formula & symmetry & functional & V/N [A^3/atom] \\
\hline
Ba$_{2}$CrO$_{5}$ & C2/m, #12 & DFT (r2SCAN) & 18.2 \\
CTi$_{3}$Zn$_{3}$ & Fd$\bar{3}$m, #227 & DFT (r2SCAN) & 13.6 \\
Zr2Se3 & C2/m & r2SCAN+rVV10 & 22.9 \\
GaHf3N2 & R3m & DFT (r2SCAN) & 14.2 \\